{"formula": "rhombohedral MgRh2BiO6", "sg": "R3", "case": "C-on-O substitution (3-fold site), 1 out of 24", "xc": "r²SCAN", "remark": "doubtful: the result may have an error that comes from the set-up or the analysis", "average distance from the impurity site to the 3 nearest atoms [Å]": 2.070}
{"formula": "monoclinic ZrSnS2Se2", "sg": "C2/m", "case": "Bi-on-Se substitution (next to 1 Sn and 2 Zr), 1 out of 8", "xc": "r2SCAN+D3(BJ)", "average distance from the impurity site to the 3 nearest atoms [Å]": 2.917, "change in average atomic volume [%]": 4.722}
{"formula": "rhombohedral Gd7O12", "sg": "R-3", "case": "S-on-O substitution (3-fold site), 1 out of 24", "xc": "GGA-PBEsol", "average distance from the impurity site to the 3 nearest atoms [Å]": 1.555, "change in average atomic volume [%]": 5.958}
{"formula": "monoclinic disilver carbonate", "case": "Te-on-Ag substitution, 1 out of 12", "xc": "GGA-PBEsol", "remark": "doubtful: a label or description may not fit the structure that was computed", "average distance from the impurity site to the 3 nearest atoms [Å]": 2.383}
{"formula": "α-As2Te3", "sg": "C2/m", "case": "Re substituting for Te (site 1 of 3), 1 in 18", "xc": "r2SCAN+rVV10", "average distance from the impurity site to the 3 nearest atoms [Å]": 2.401, "change in average atomic volume [%]": -4.768}
{"formula": "alpha-germanium(II) selenide", "case": "Re-on-Ge substitution, 1 out of 16", "xc": "rVV10", "average distance from the impurity site to the 3 nearest atoms [Å]": 2.539, "change in average atomic volume [%]": -3.061}
{"formula": "Pd3Bi2S2", "sg": "I213", "case": "W substituting for Bi, 1 in 8", "xc": "r²SCAN", "average distance from the impurity site to the 3 nearest atoms [Å]": 2.343, "change in average atomic volume [%]": -2.462}
{"formula": "monoclinic HfNb2TiO8", "sg": "Pm", "case": "Se-on-O substitution (site 1 of 8), 1 out of 16", "xc": "r²SCAN", "average distance from the impurity site to the 3 nearest atoms [Å]": 2.655, "change in average atomic volume [%]": -1.151}
{"formula": "trigonal niobium diboride", "sg": "P-3m1", "case": "O-on-B substitution, 1 out of 36", "xc": "r²SCAN", "remark": "doubtful: a label or description may not fit the structure that was computed", "average distance from the impurity site to the 3 nearest atoms [Å]": 1.984}
{"formula": "trigonal NbSn4S8Se2", "sg": "P-3m1", "case": "Bi-on-Se substitution, 1 out of 6", "xc": "r2SCAN+D3(BJ)", "remark": "doubtful: the cells may differ in a second way, such as a distortion that only some of them made, so their differences needn't come from the stated change", "average distance from the impurity site to the 3 nearest atoms [Å]": 2.874}
{"formula": "rutile-type tungsten(IV) oxide", "case": "S-on-O substitution, x_S = 6.25%", "xc": "r²SCAN", "average distance from the impurity site to the 3 nearest atoms [Å]": 2.269, "change in average atomic volume [%]": 4.397}
{"formula": "Hf2SnSSe5", "sg": "Cm", "case": "Bi substituting for Se (site 3 of 3), 1 in 30", "xc": "r2SCAN+D3(BJ)", "average distance from the impurity site to the 3 nearest atoms [Å]": 2.783, "change in average atomic volume [%]": 3.016}